Compound	Space group	System	Method	Work function [eV]
PdAgF4	C2/m	(100) surface, 10.7 Å film	GGA-PBEsol	6.37